DFT results

the decomposition of surface-bound CH3OH to surface-bound CH3O and H on Mo(110) with 10.7 coadsorbed F atoms per nm² (surface cell area 1.12 nm²) was studied in r2SCAN+rVV10//rev-vdW-DF2 (remark: the same calculation in rev-vdW-DF2 missed its lab check on clean surfaces' barriers; the layer has a lower arrangement that the search missed; the barrier may be too high, as the path starts above the reactants' lowest state; counts from the reactant's rearranged layer; the top may be too high, as its layer is in a higher form than the reactant's; any barrier to entering the layer is left out), where its apparent activation barrier, referenced to the gas-phase reactant equals -0.63 eV.